HfSe₃ (001) covered by SnO (001)
functional: r²SCAN+rVV10 with HSE06 band edges
valence band offset (SnO relative to HfSe₃): 1.03 eV
conduction band offset (SnO relative to HfSe₃): 0.449 eV

F-43m GaN(100) on Fm-3m NaF(100)
functional: r²SCAN+rVV10 with HSE06 band edges
valence band offset (GaN relative to NaF): 5.37 eV
conduction band offset (GaN relative to NaF): -0.465 eV

R-3m KLaTe2(11-20) on P-3m1 La2O2Se(01-11)
functional: r²SCAN+rVV10 with HSE06 band edges
valence band offset (KLaTe₂ relative to La₂O₂Se): 0.664 eV
conduction band offset (KLaTe₂ relative to La₂O₂Se): -0.638 eV

Zn₂SnO₄ (001) [spinel (100)] covered by HfSiO₄ (100)
functional: r²SCAN+rVV10 with HSE06 band edges
valence band offset (HfSiO₄ relative to Zn₂SnO₄): -2.00 eV
conduction band offset (HfSiO₄ relative to Zn₂SnO₄): 2.47 eV

I4/mcm CsN3(112) on P63/mmc GaS(0001)
functional: r²SCAN+rVV10 with HSE06 band edges
valence band offset (CsN₃ relative to GaS): 0.415 eV
conduction band offset (CsN₃ relative to GaS): 3.54 eV

Ge (100) covered by Ba₂SnO₄ (001), fit 4
functional: r²SCAN+rVV10 with HSE06 band edges
valence band offset (Ba₂SnO₄ relative to Ge): -2.93 eV
conduction band offset (Ba₂SnO₄ relative to Ge): 0.819 eV

Fm-3m KH(110) on I-42d CuInS2(110)
functional: r²SCAN+rVV10 with HSE06 band edges
valence band offset (KH relative to CuInS₂): -1.96 eV
conduction band offset (KH relative to CuInS₂): 1.36 eV

CaO (100) covered by Cs₂S (100)
functional: r²SCAN+rVV10 with HSE06 band edges
valence band offset (Cs₂S relative to CaO): 1.11 eV
conduction band offset (Cs₂S relative to CaO): -0.986 eV

Ge (110) covered by LaFeO₃ (100)
functional: r²SCAN+rVV10 with HSE06 band edges
valence band offset (LaFeO₃ relative to Ge): -2.85 eV
conduction band offset (LaFeO₃ relative to Ge): 0.132 eV

I-42d CuAlS2(101) on P42/mnm SnO2(100)
functional: r²SCAN+rVV10 with HSE06 band edges
valence band offset (CuAlS₂ relative to SnO₂): 2.20 eV
conduction band offset (CuAlS₂ relative to SnO₂): 2.48 eV

BaMg₂Sb₂ (0001) covered by trigonal GeO₂ (10-10)
functional: r²SCAN+rVV10 with HSE06 band edges
valence band offset (GeO₂ relative to BaMg₂Sb₂): -4.23 eV
conduction band offset (GeO₂ relative to BaMg₂Sb₂): 0.0371 eV

SnTe (110) covered by Ba₂MgWO₆ (110)
functional: r²SCAN+rVV10 with HSE06 band edges
valence band offset (Ba₂MgWO₆ relative to SnTe): -3.64 eV
conduction band offset (Ba₂MgWO₆ relative to SnTe): 0.397 eV

SrS (100) covered by Ba₃V₂O₈ (0001)
functional: r²SCAN+rVV10 with HSE06 band edges
valence band offset (Ba₃V₂O₈ relative to SrS): -2.03 eV
conduction band offset (Ba₃V₂O₈ relative to SrS): -0.103 eV

R-3m LaCuO2(11-20) on P63mc CdS(10-10)
functional: r²SCAN+rVV10 with HSE06 band edges
valence band offset (LaCuO₂ relative to CdS): -0.0255 eV
conduction band offset (LaCuO₂ relative to CdS): 1.60 eV

AlInP₂ (100) [zincblende (110)] covered by Sb₂S₃ (100), fit 4
functional: r²SCAN+rVV10 with HSE06 band edges
valence band offset (Sb₂S₃ relative to AlInP₂): -0.294 eV
conduction band offset (Sb₂S₃ relative to AlInP₂): -0.696 eV

SnO₂ (110) covered by CaBr₂ (010)
functional: r²SCAN+rVV10 with HSE06 band edges
valence band offset (CaBr₂ relative to SnO₂): 1.12 eV
conduction band offset (CaBr₂ relative to SnO₂): 4.15 eV

SrTiO₃ (100) covered by Bi₂GeO₅ (100)
functional: r²SCAN+rVV10 with HSE06 band edges
valence band offset (Bi₂GeO₅ relative to SrTiO₃): -0.538 eV
conduction band offset (Bi₂GeO₅ relative to SrTiO₃): -0.342 eV

trigonal SiO₂ (10-10) covered by Sr₄P₂O (101), fit 3
functional: r²SCAN+rVV10 with HSE06 band edges
valence band offset (Sr₄P₂O relative to SiO₂): 5.19 eV
conduction band offset (Sr₄P₂O relative to SiO₂): -0.773 eV

Ta₃N₅ (001) covered by Cs₂PtC₂ (10-10), fit 2
functional: r²SCAN+rVV10 with HSE06 band edges
valence band offset (Cs₂PtC₂ relative to Ta₃N₅): 0.572 eV
conduction band offset (Cs₂PtC₂ relative to Ta₃N₅): -0.149 eV

I4/mmm Ba4Sb2O(101) on I-42d CuInS2(103)
functional: r²SCAN+rVV10 with HSE06 band edges
valence band offset (Ba₄Sb₂O relative to CuInS₂): 0.864 eV
conduction band offset (Ba₄Sb₂O relative to CuInS₂): 0.632 eV

AlInAs₂ (112) [zincblende (110)] covered by Dy₂O₃ (110)
functional: r²SCAN+rVV10 with HSE06 band edges
remark: 4f levels left out
valence band offset (Dy₂O₃ relative to AlInAs₂): -2.29 eV
conduction band offset (Dy₂O₃ relative to AlInAs₂): 1.80 eV

Ag₃PO₄ (110) covered by Cu₂O (110)
functional: r²SCAN+rVV10 with HSE06 band edges
valence band offset (Cu₂O relative to Ag₃PO₄): 0.757 eV
conduction band offset (Cu₂O relative to Ag₃PO₄): 0.941 eV

BaSnO₃ (110) covered by Ag₃PO₄ (110)
functional: r²SCAN+rVV10 with HSE06 band edges
valence band offset (Ag₃PO₄ relative to BaSnO₃): 1.12 eV
conduction band offset (Ag₃PO₄ relative to BaSnO₃): 0.303 eV

Dy₂O₂Te (101) covered by Na₂PtO₂ (011)
functional: r²SCAN+rVV10 with HSE06 band edges
remark: 4f levels left out
valence band offset (Na₂PtO₂ relative to Dy₂O₂Te): -0.872 eV
conduction band offset (Na₂PtO₂ relative to Dy₂O₂Te): 0.650 eV